Crystal, Symmetry, experimental value, Method, Result
orthorhombic VCaO3, -, -, r²SCAN, net magnetic moment 0.20 μB per atom
Ga3Pt2Ge, "Pn-3m, cubic", -, r²SCAN, net magnetic moment 0.00 μB per atom
Sr5Ge3, "P4/ncc, tetragonal", -, r²SCAN, formation energy -0.66 eV per atom
cubic Laves phase Cr2Ta, -, "formation enthalpy -27 kJ/mol (cubic, 298 K)", r²SCAN, formation energy 0.06 eV per atom